First-principles data

Task: estimate the r2SCAN result for wurtzite-type Al0.67Sc0.33N with calcium substituted on 8.33% and titanium on 8.33% of the cation sites (no applied stress, one quasirandom Al24Sc16Ti4Ca4N48 supercell, lowest-energy route found for polarity inversion of 48 f.u., path unconstrained) (remark: not checked against measurements).
Answer: polarisation switching barrier 56.2 meV per formula unit

Q: What does r2SCAN+rVV10 give for Zn-substituted polar orthorhombic Hf0.5Zr0.5O2 with Zn on 3.12% of cation sites and 1.56% of the O sites vacant to compensate it ((001) epitaxial film, biaxial strain of 0%, alloy modelled by one Zr16Hf15ZnO63 SQS, spatially uniform switching where the spacer layers turn polar and the polar layers turn into spacers) (remark: not checked against measurements)?
A: The polarisation switching barrier is 54.0 meV per formula unit, the energy difference between the reversed and initial states at fixed dopant positions is 16.9 meV per formula unit and the half the switched polarization along c is 50.6 μC cm⁻².

Q: What does HSE06 on r2SCAN+rVV10 geometries give for silicon-doped wurtzite AlN (6.25% of the cation sites) with 2.08% compensating cation vacancies ((0001) film, biaxial strain ε = -3%, one Al44Si3N48 quasirandom cell, lowest-lying unconstrained +P to −P path found, 48 f.u.) (remark: not checked against measurements)?
A: The polarisation switching barrier is 76.9 meV per formula unit.

Task: estimate the r2SCAN+rVV10 result for non-centrosymmetric orthorhombic Pca21 HfO2 with S on 3.12% of the anion positions (stress-free Hf32O62S2 supercell, lowest-barrier unconstrained polarization reversal pathway found in 32 f.u.) (remark: not checked against measurements; the saddle is unconfirmed).
Answer: polarisation switching barrier 40.5 meV per formula unit